With ωB97M-V/SMD//B3LYP-D4, we obtain for the third transition state in the aqueous cleavage of the Si-Si bond of SiF3-SiF3 (a cluster model of silicon) by F⁻ (3 further explicit waters, etchant at 1 mol/L, associative path; at this point: Si-Si breaks) a Wiberg index of the scissile Si–Si bond to the leaving group of 0.08, an IAO charge on the central Si atom of 2.04 e and an IAO partial charge of the leaving silicon atom of 0.99 e.
With RPBE//rev-vdW-DF2, we obtain for the reaction Ru(tmm)(CO)3* → Ru(tmm)(CO)2* + CO* on Al-terminated RuAl(100) precovered with 3.1 CH3CH(CH2)CH3 per nm² (1.61 nm² cell, tmm: trimethylenemethane) (remark: any barrier to entering the layer is left out) an E$_{TS}$ relative to the gas-phase reactant of 2.38 eV.
Calculations on solute Si atoms in metallic silver in Fm$\bar{3}$m, no. 225 with DFT-r2SCAN (remark: this method missed its lab check on differences between solutes) yield an equilibrium activation energy for diffusion by the vacancy mechanism, relative to its most stable site of 1.16 eV.
With r²SCAN on r²SCAN+rVV10 geometries, we obtain for intact adsorbed SiF2 on bare Cu(111) (coverage 1.14 per nm²) a work function (WF) of the surface with the adsorbed species of 5.24 eV.
With ωB97M-V/C-PCM//B3LYP-D4, we obtain for the aqueous cleavage of the Si-F bond of Si(OH)3-F by water (1 further explicit water, in pure water, associative path) (remark: this method missed its lab check; in ωB97M-V/SMD it lies below a neighboring minimum, so is no barrier from that side) an activation free energy from the separated reactants to the first transition state (Si–O bond formation) at 25 °C of 35.9 kJ/mol.
With r²SCAN+rVV10//rev-vdW-DF2, we obtain for SiH$_{2}$Cl$_{2}$ on nickel-terminated δ-Ni$_{2}$Si(100) (axes b < a < c) with a pre-existing CO coverage of 5.7 per nm² (1.05 nm² of surface per periodic cell) (remark: the same calculation in rev-vdW-DF2 missed its lab check on clean surfaces; the layer rearranges into a higher form than its reference, and a lower one may exist; an adsorbed state may be short-lived) a binding energy to the surface (negative if bound) of -1.59 eV.
Calculations on Nb on Si's site in zinc-blende SiGe in F-43m (an ordered alloy, in its lowest form at each charge) with DFT-r2SCAN (remark: not checked against measurements) yield an Ω$_{rel}$ at q = 0 of 10.9 Å3, a minimum dE_f/dε over defect orientations for biaxial tensile strain in the (001) plane, charge state 0 of -90 meV/%, a largest (most positive or least negative) strain derivative of the formation energy among defect orientations, (001) biaxial tension, q = 0 of -46 meV/%, a rate of change of the formation energy with uniaxial-stress tensile strain along [110], q = 0, lowest value over orientations of -43 meV/% and a dE_f/dε for uniaxial stress ∥ [110] (ε > 0 in tension, q = 0, max. over orientations) of -22 meV/%.
Calculations on the bond scission step Rh(CH$_{2}$CHCH$_{2}$)(CO)$_{2}$* → Rh(CH$_{2}$CHCH)(CO)$_{2}$* + H* on the Al/Rh-terminated (110) facet of RhAl decorated with Al adatoms at 15.8 nm⁻² (1.01 nm² of surface per periodic cell) with rev-vdW-DF2 (remark: this method missed its lab check on clean surfaces' barriers; the surface itself rearranges; it binds differently on the clean surface) yield a ΔΔE_TS (covered − clean, each vs. gas phase) of 1.68 eV.
With PBE0-D3(BJ)//ωB97X-D3(BJ), we obtain for gaseous La(CF3)2 (name: bis(trifluoromethyl)lanthanum) (remark: not checked against measurements; the neutral has a lower form; this method's vertical and adiabatic electronic energies are in an impossible order, so at least one is poor) an adiabatic electron affinity including structural rearrangement of the anion of 3.07 eV.
Calculations on the clean Ru(10$\bar{1}$0) surface after uptake of 1.1 I atoms/nm² (simulation cell with a 0.92 nm² cross-section parallel to the surface) with r²SCAN+rVV10 (remark: from a provisional projection; r2SCAN+rVV10's magnetism here may be an artefact) yield an arithmetic mean of the I-Ru ICOHP over added I atoms bonded to 2 Ru of -2.27 eV and a mean BO(I–Ru) by ICOBI, added I bonded to 2 Ru of 0.42.
Calculations on Mn on In's site in zinc-blende InP in F-43m (charge -1, spin 5/2, about Td symmetry, nucleus: In with 4 P at 2.54 to 2.57 Å, 4.14 Å from the atom with the most spin, mean of 12 alike) with DFT-HSE06 (remark: the isotropic part lacks core polarization) yield a ¹¹⁵In hyperfine A-tensor eigenvalue with the smallest absolute value of 18.6 MHz, an intermediate-magnitude principal value of the ¹¹⁵In hyperfine tensor of 18.8 MHz and a ¹¹⁵In hyperfine A-tensor eigenvalue with the largest absolute value of 21.1 MHz.
Calculations on the reaction CHCHO* → C2H2* + O* on Ir(100) with r²SCAN+rVV10//rev-vdW-DF2 (remark: not checked against measurements) yield an energy of reaction with all species adsorbed separately of -0.38 eV.